Calculated properties

r2SCAN+rVV10 run on trisilylamine adsorbed on bare bixbyite Y2O3(111), coverage 0.52 per nm², intact (remark: not checked against measurements; at best metastable, as a reacted form is lower in r2SCAN+rVV10) finished: energy of adsorption, negative when adsorption is favorable = -2.04 eV